crystal, space group, system, method, remark, minimum interatomic distance r_min for Si-Si pairs [Å], minimum interatomic distance r_min for Si-Ti pairs [Å], minimum interatomic distance r_min for Ti-Ti pairs [Å]
orthorhombic TiSi, Pnma, "vacancies created by randomly removing Si atoms, defect concentration 6% on the Si sublattice, 3.1 per 100 sites overall, FM starting configuration", GGA-PBEsol, relaxed without spin, 2.36, 2.50, 3.07